W2GeSi3, film, in (010) orientation,, approximately 12 Å in thickness, {110}-oriented in the parent tetragonal frame, platinum in place of the outermost germanium by PBEsol → electronic DOS in a window of about ±0.2 eV centered on the Fermi energy 0.471 states/eV per atom
AlCu, (10-10) film, about 7 Å thick ({211} on the underlying cubic axes), with Ag for the outermost Cu by revPBE → electronic DOS in a window of about ±0.2 eV centered on the Fermi energy 0.302 states/eV per atom